Simulation summary

| Compound | Theory | Volume [A^3/atom] |
|---|---|---|
| face-centered cubic Ne | rev-vdW-DF2 | 22.3 |